Calculated properties

At the HSE06+BSE level, SrZrP2O8 (C2/m) shows a ground-state direct-exciton binding energy of 1.197 eV, a first bright exciton energy EX of 4.884 eV and a RI at 589 nm (incl. excitons) of 1.812.
At the HSE06+BSE level, rhombohedral SrPbF6 (#166) (keeping the SrGeF6 lattice) shows a ground-state direct-exciton binding energy of 1.481 eV and a RI at 589 nm (incl. excitons) of 1.724.
At the HSE06+BSE level, cubic Ba2GaNbO6 (#225) shows a ground-state direct-exciton binding energy of 0.827 eV and a RI at 589 nm (incl. excitons) of 2.269.
According to HSE06+BSE, Sr2GeN2F2 (P-3m1) has a ground-state direct-exciton binding energy of 1.468 eV.
At the HSE06+BSE level, monoclinic LiAlS2O8 (#12) shows a ground-state direct-exciton binding energy of 1.581 eV and a RI at 589 nm (incl. excitons) of 1.631.
At the HSE06+BSE level, tetragonal AgZnAsO4 (#82) shows a ground-state direct-exciton binding energy of 0.575 eV, a first bright exciton energy EX of 2.747 eV and a RI at 589 nm (incl. excitons) of 1.915.
According to HSE06+BSE, CaOCl (C2/m) has a ground-state direct-exciton binding energy of 3.049 eV.
According to HSE06+BSE, Sc2BiAsO6 (R3m) has a ground-state direct-exciton binding energy of 0.507 eV, a first bright exciton energy EX of 4.716 eV and a RI at 589 nm (incl. excitons) of 2.193.
At the G0W0+BSE level, tetragonal RbK2ReO4 (#82) (at 5 GPa) shows a ground-state direct-exciton binding energy of 2.678 eV and a first bright exciton energy EX of 4.323 eV.
According to HSE06+BSE, rhombohedral BaBi2B2O7 (#155) has a ground-state direct-exciton binding energy of 0.611 eV, a first bright exciton energy EX of 3.278 eV and a RI at 589 nm (incl. excitons) of 2.177.
According to HSE06+BSE, Rb2LuScS4 (P-3m1) (remark: doubtful) has a ground-state direct-exciton binding energy of 0.569 eV, a first bright exciton energy EX of 3.010 eV and a RI at 589 nm (incl. excitons) of 2.489.
At the HSE06+BSE level, scheelite-type LuVO4 (#88) (remark: doubtful) shows a ground-state direct-exciton binding energy of 0.825 eV, a first bright exciton energy EX of 3.875 eV and a RI at 589 nm (incl. excitons) of 2.325.
According to HSE06+BSE, rhombohedral CdB2GeO6 (#148) (keeping the MgB2GeO6 lattice) has a ground-state direct-exciton binding energy of 0.599 eV and a RI at 589 nm (incl. excitons) of 1.899.
At the G0W0+BSE level, LiNbO3-type MgTiO3 shows a ground-state direct-exciton binding energy of 0.921 eV, a first bright exciton energy EX of 4.990 eV and a RI at 589 nm (incl. excitons) of 2.222. When MgTiO3 (geikielite (hexagonal), R-3) is measured, the refractive index is 2.19 (mean index).
According to HSE06+BSE, bromellite (BeO) (+1.5% biaxial strain in (11-20), no Poisson relaxation) has a ground-state direct-exciton binding energy of 0.641 eV, a first bright exciton energy EX of 8.531 eV and a RI at 589 nm (incl. excitons) of 1.797. When unstrained BeO (bromellite (wurtzite type), P63mc) is measured, the refractive index is 1.719 (at 589 nm). When unstrained BeO (wurtzite, P63mc) is measured, the exciton binding energy is 0.175 eV.
According to G0W0+BSE, ferroelectric LiNbO3 (#161) ((11-20)-plane biaxial strain: +0.5%) has a ground-state direct-exciton binding energy of 0.700 eV, a first bright exciton energy EX of 5.185 eV and a RI at 589 nm (incl. excitons) of 2.266. Experiment gives unstrained LiNbO3 (R3c) a refractive index of 2.31.